Computed values

At the r2SCAN+rVV10 level, (cyclopentadienyl)trimethoxohafnium adsorbed on amorphous SiO2 with 4.1 OH/nm² (1.45 nm² cell) (remark: one patch of a glass that a learned potential made; the slab has a lower form) shows a closest approach of the molecule's O to any surface H atom of 1.59 Å, a maximum Hf-O bond strain in the molecule on adsorption of 3 % and a net Bader charge of the adsorbed molecule of 0.10 e.

At the rev-vdW-DF2//r2SCAN+rVV10 level, the etch step F2(g) → F (on a further Si and a further Si) + F (on a further Si), with the surface's Si-Si parted (the first reaction of F2 near the Si-Ge back bond of (*Ge)2(*SiH)SiH; Ge in place of two of the site's Si neighbours) on Si(100)-(2×1), with one H on each dimer atom (1.18 nm² cell) (remark: not checked against measurements) shows a reaction energy from the separated reactants to the product of -5.41 eV.